When a neutral missing Mo atom (v_{Mo}) in Mo2WSe2Te4 in P-6m2 (supercell of 36 atoms) is calculated with HSE06, the calculated E_LUMO − E_HOMO is 0.000 eV. When a neutral missing Ru atom (v_{Ru}) in Ru4CeP12 in Im-3 (supercell of 34 atoms) is calculated with HSE06, the calculated E_LUMO − E_HOMO is 0.000 eV. We ran vdW-DF on substitutional Si on the In site (Si_{In}) (next to 3 P and 1 Sb) in Al4In2P3Sb3 in P3m1 (1 out of 8) (remark: doubtful: the moment doesn't fit the electron count, so bands are partly filled on this k-mesh) and found that its calculated E_LUMO − E_HOMO is 0.000 eV. We ran GGA-PBEsol on substitutional Au on the Sn site (Au_{Sn}) in atokite (SnPd3) (doped with 12.5% gold) and found that its calculated E_LUMO − E_HOMO is 0.000 eV.